Q: What does r²SCAN give for Eu2BeSi3 [P63/mmc]?
A: The magnetic moment is 0.0 μB/atom.

Task: estimate the r²SCAN result for cubic perovskite SrTaO3 [Pm-3m].
Answer: magnetic moment 0.0 μB/atom